Computed values

Br5 Cs2 F1 Tc1 (space group I4mm) by r2SCAN+rVV10 -> main component V_zz of the EFG tensor at Cs 3.15 ×10²¹ V/m², asymmetry parameter of the electric field gradient at Cs 0.02, magnitude of the Cs quadrupole coupling constant 0.261 MHz, Cs NQR frequency ν_NQR (highest line) 0.056 MHz, main component V_zz of the EFG tensor at Tc -5.69 ×10²¹ V/m², asymmetry parameter of the electric field gradient at Tc 0.00
Cu3 Fe1 Zn4 (space group P4/mmm) by r2SCAN -> main component V_zz of the EFG tensor at Fe 5.13 ×10²¹ V/m², asymmetry parameter of the electric field gradient at Fe 0.00
Hf1 P1 S1 (space group Immm) by r2SCAN -> main component V_zz of the EFG tensor at Hf -5.28 ×10²¹ V/m², asymmetry parameter of the electric field gradient at Hf 0.09, magnitude of the Hf quadrupole coupling constant 431 MHz, Hf NQR frequency ν_NQR (highest line) 92.2 MHz, main component V_zz of the EFG tensor at P 8.16 ×10²¹ V/m², asymmetry parameter of the electric field gradient at P 0.46
Cu2 Ga2 Ni1 Pd1 Zr2 (space group P-4m2) by r2SCAN -> main component V_zz of the EFG tensor at Ga 0.82 ×10²¹ V/m², asymmetry parameter of the electric field gradient at Ga 0.33, magnitude of the Ga quadrupole coupling constant 3.41 MHz, Ga NQR frequency ν_NQR (highest line) 1.73 MHz